Computed values

Compound; Case; Theory; Remark; Result
gaseous Ir(NH2)3; name: triamidoiridium; ωB97M-V//ωB97X-D3(BJ); -; "Ir 5d character of the added electron's orbital in the geometry-optimised anion 55 %; N 2p character of the added electron's orbital in the geometry-optimised anion 21 %; N 2s character of the added electron's orbital in the geometry-optimised anion 9 %; Ir 6s character of the added electron's orbital in the geometry-optimised anion 8 %; excess-electron orbital weight outside the occupied free-atom shells (relaxed anion) 4 %; r_rms of the extra electron's orbital in the relaxed anion 1.7 Å"
gaseous Ir(allyl)2; name: bis(allyl)iridium; ωB97M-V//ωB97X-D3(BJ); -; "Ir 5d character of the added electron's orbital in the geometry-optimised anion 88 %; C 2p character of the added electron's orbital in the geometry-optimised anion 8 %; r_rms of the extra electron's orbital in the relaxed anion 1.3 Å"
gaseous IrH3; name: iridium trihydride; ωB97M-V//ωB97X-D3(BJ); -; "Ir 5d character of the added electron's orbital in the geometry-optimised anion 53 %; Ir 6s character of the added electron's orbital in the geometry-optimised anion 35 %; H 1s character of the added electron's orbital in the geometry-optimised anion 10 %; r_rms of the extra electron's orbital in the relaxed anion 1.6 Å"
gaseous IrOBr; name: bromooxoiridium; ωB97M-V//ωB97X-D3(BJ); a ground state's spin is unsure; "Ir 5d character of the added electron's orbital in the geometry-optimised anion 57 %; O 2p character of the added electron's orbital in the geometry-optimised anion 28 %; Br 4p character of the added electron's orbital in the geometry-optimised anion 6 %; Ir 6s character of the added electron's orbital in the geometry-optimised anion 6 %; r_rms of the extra electron's orbital in the relaxed anion 1.6 Å"
gaseous IrF5; name: iridium pentafluoride; ωB97M-V//ωB97X-D3(BJ); -; "Ir 5d character of the added electron's orbital in the geometry-optimised anion 66 %; F 2p character of the added electron's orbital in the geometry-optimised anion 33 %; r_rms of the extra electron's orbital in the relaxed anion 1.4 Å"
gaseous IrCl2Br; name: bromodichloroiridium; ωB97M-V//ωB97X-D3(BJ); a ground state's spin is unsure; "Ir 5d character of the added electron's orbital in the geometry-optimised anion 69 %; Cl 3p character of the added electron's orbital in the geometry-optimised anion 19 %; Br 4p character of the added electron's orbital in the geometry-optimised anion 11 %; r_rms of the extra electron's orbital in the relaxed anion 1.7 Å"